{"compound": "Hf2PdSb3", "space_group": "P-4m2", "method": "vdW-DF3-opt2", "electronic density of states near the Fermi level (within about 0.2 eV) [states/eV per atom]": 0.535}